Computed values

According to DFT-PBE, a sheet of Zr2Sn2TeS3Se4 (remark: doubtful) has an IP of 5.86 eV. According to WC, a 2D sheet of ordered PbS0.5Se0.5 (biaxially strained in plane by +1.5%) (remark: doubtful) has an IP of 4.58 eV. According to DFT-PBEsol, a 2D sheet of GST124 has an IP of 4.84 eV. According to AM05, a sheet of InTe (+1% uniaxial strain in its plane, at right angles to a shortest lattice vector) has an IP of 5.29 eV. According to PBE0@PBE, a 2D sheet of Sb2STe2 has an IP of 5.93 eV. According to DFT-HSE06, a 2D sheet of WSSe (biaxially strained in plane by -2%) (remark: doubtful: the step to a band edge, which was taken from another method's bands, may not hold here) has an IP of 6.14 eV. At the DFT (LDA) level, a 2D sheet of ordered Hf0.5Zr0.5S2 (uniaxial ε = +1.6% along the shortest lattice translation) shows an IP of 6.51 eV. At the DFT-PBEsol level, a 2D sheet of HgPSeS2 (cell parameters taken from HgSbSeS2) shows an IP of 6.13 eV. According to DFT-r2SCAN, a 2D sheet of InGa5Te5Se (biaxially strained in plane by +1.5%) (remark: doubtful) has an IP of 5.60 eV. At the DFT-PBE level, a 2D sheet of chromium(III) bromide shows an IP of 6.29 eV. According to MS2, a 2D sheet of ordered GeTe0.75S0.25 (biaxially strained in plane by +2.4%) has an IP of 4.69 eV. According to DFT-HSE06, a 2D sheet of TiSeTe has an IP of 6.03 eV. At the revTPSS level, a sheet of WMoSe4 shows an IP of 5.27 eV. At the DFT-PBEsol level, a 2D sheet of indium monosulfide (biaxially strained in plane by +3%) shows an IP of 6.21 eV. According to TPSS, a 2D sheet of ordered In0.75Ga0.25Te has an IP of 5.45 eV. At the DFT-PBE level, a 2D sheet of ordered GaSe0.5S0.5 (biaxially strained in plane by +1%) (remark: doubtful) shows an IP of 6.09 eV. At the DFT-HSE06 level, a 2D sheet of cadmium(II) chloride (biaxially strained in plane by +2%) shows an IP of 8.97 eV. According to DFT-HSE06, a 2D sheet of gallium(II) sulfide has an IP of 6.47 eV. According to LAK, a 2D sheet of ordered Sn0.5Ge0.5Se (remark: doubtful: the k-points may have missed a band edge, or a crossing of bands) has an IP of 4.84 eV. At the RPBE+D3 level, a sheet of GeSSe (-0.8% biaxial strain in its plane) (remark: doubtful) shows an IP of 5.49 eV. At the TPSS level, a 2D sheet of BiSbTe3 (-0.75% in-plane uniaxial strain perpendicular to the shortest lattice vector) shows an IP of 5.13 eV. At the HSE06@PBE level, a 2D sheet of Zn3Pb2SiCl18 shows an IP of 8.75 eV. At the DFT-HSE06 level, a sheet of ScTeCl (+1.2% uniaxial strain in its plane, at right angles to a shortest lattice vector) shows an IP of 7.51 eV. According to rSCAN, a sheet of HfSnS4 has an IP of 7.01 eV.